When Rh2Pt5 (C2/m) (+2% uniaxial strain along [100], other dimensions held) is calculated with LDA (VWN), the electronic DOS in a window of about ±0.2 eV centered on the Fermi energy is 1.918 states/eV per atom.
We ran DFT-PBEsol on CrCoF6 (R-3) and found that its mean atomic volume is 12 Å³ per atom.
When MgZn7S8 (I-42m) is calculated with DFT (LDA), the computed direct band gap is 2.288 eV.
When MgY2Te4 (R-3m) is calculated with rev-vdW-DF2, the enthalpy of formation is -1.2 eV per atom.